* Ti2CuAl5 in Cmmm: DFT (PBEsol) volume 15 Å3/atom
* D019 Ir3Mo, +2.4% equibiaxial strain in (11-20): PET-MAD-S 1.6 (machine-learned potential) strain-induced change in total energy 30.03 meV/atom, average in-plane stress (σxx + σyy)/2 (tensile > 0) 13.26 GPa